Simulation summary

formula	symmetry	system	functional	result
Fe2CrCSn	P4/mmm, #123	(001) biaxial strain, ε = -2%	r2SCAN	density of electronic states g(E) within roughly 0.2 eV on either side of the Fermi level 0.627 states/eV per atom; degree of spin polarisation around EF -28.88 %; maximum spin magnetic moment on a single atom 2.150 μB
stannite ZnAg2SiSe4	-	(001) biaxial strain, ε∥ = -1.5%, ε⊥ = 0	r2SCAN	strain energy per atom 4.388 meV/atom; average in-plane normal stress (+ tensile, − compressive) -1.944 GPa